Simulation summary

Q: What does harmonic transition-state theory on r2SCAN+rVV10//rev-vdW-DF2 give for the elementary step Ti(C<sub>2</sub>H<sub>5</sub>)F<sub>3</sub>(ads) + H(ads) → TiF<sub>3</sub>(ads) + C<sub>2</sub>H<sub>6</sub>(ads) on the Al-terminated (110) surface of Al<sub>3</sub>Ti (remark: the same calculation in rev-vdW-DF2 missed its lab check on barriers; may include the slab's own magnetism)?
A: The log10 k<sub>b</sub> (s⁻¹ per site, unit coverages) at 300 °C is 5.2.

Task: estimate the r2SCAN + SOC + Boltzmann transport with a constant mean free path result for Sc2Ir (Fd-3m) (r2SCAN structure) (remark: the same calculation in r2SCAN missed its lab check).
Answer: normal Hall coefficient at 295 K (low field, negative for n-type conduction) -4.84 ×10⁻¹⁰ m³/C

Q: What does r2SCAN+rVV10 give for Zr(NEtMe)4 adsorbed on amorphous SiO2 with 4.1 Si-CH3 per nm² (coverage 0.69 per nm², intact) (remark: not checked against measurements; one small patch, and a learned potential made the glass)?
A: The E<sub>ads</sub> (negative for stable adsorption) is -0.87 eV.

Q: What does PBE0-D3(BJ)/SMD//B3LYP-D4 give for the HF-assisted Ge-Si hydrolysis step in aqueous etching of SiGe (modeled by the Ge(SiH<sub>3</sub>)(OH)<sub>2</sub>-SiH<sub>3</sub> cluster) (3 further explicit waters, etchant at 1 mol/L, direct path with no adduct) (remark: this method missed its lab check; the change with temperature is unreliable; ωB97M-V's barriers for Ge and SiGe are far above those from measured etch rates)?
A: The log10 of the reaction rate per bond in 1/s from the Eyring equation at 80 °C with 1 M etchant is -11.6.

Q: What does ωB97X-D3(BJ) give for the gas-phase protonolysis TS for TiCl<sub>4</sub> + N<sub>2</sub>H<sub>4</sub> → Ti(NH<sub>2</sub>NH)Cl<sub>3</sub> + HCl (singlet path)?
A: The length of the Ti-Cl bond being cleaved is 3.78 Å, the bond order (Mayer) of the Ti–Cl bond undergoing cleavage is 0.06, the length of the H-N bond being cleaved is 1.13 Å, the bond order (Mayer) of the H–N bond undergoing cleavage is 0.65, the incipient Ti–N bond distance is 2.02 Å and the Mayer bond order (MBO) of the Ti–N bond being formed is 1.27.

Q: What does rev-vdW-DF2 give for the reaction Al(iPr-amd)I2* → AlI2* + iPr-amd* on Al-terminated θ-CuAl2(001) (iPr-amd: N,N'-diisopropylacetamidinate) (remark: this method missed its lab check; the saddle has no imaginary mode on a rigid slab; the surface itself rearranges; further bonds break past the saddle)?
A: The activation energy (E<sub>a</sub>) relative to the adsorbed reactant state is 1.24 eV and the apparent activation energy relative to the gas-phase reactant is -0.15 eV.

Task: estimate the r2SCAN result for an O atom (bonded to 3 Ga; 3.46 Å from the defect) at an O vacancy (charge 0; the missing O was bonded to 3 Ga; nearest metals Ga at 1.2 Å, Ga at 1.9 Å, Ga at 2.5 Å, Ga at 3.3 Å and Ga at 3.4 Å) in amorphous Ga2O3 (remark: not checked against measurements; a learned potential made the glass; includes a lasting rearrangement of the glass; with the core hole its sign may differ).
Answer: O 1s binding energy shift without final-state effects, relative to the O average in the defect-free film 0.37 eV and initial-state oxygen 1s core-electron binding energy minus that of the same atom without the defect -0.46 eV

Task: estimate the transition-state theory on r2SCAN+rVV10 result for the reaction Si-C + H2S → Si-SH + H-C of one molecule with one Si-C bond in amorphous hydrogenated silicon carbonitride (a-SiCN:H) containing 39 at.% hydrogen (Si<sub>36</sub>N<sub>22</sub>C<sub>28</sub>H<sub>54</sub> model) (at one 1.89 Å bond picked for a low transition state and for a low product, with the attacked Si bonded to 1 H, 1 N and 2 C, and the leaving C to 1 H and 3 Si at angles of 90°, 110° and 146° to the bond) (remark: not checked against measurements; the glass is a bond-switching model; rough, as the saddle's unstable mode wasn't resolved; no tunnelling or back reaction).
Answer: decadic logarithm of the kinetic prefactor in s⁻¹ with the zero-point vibrational term at 900 °C 11.2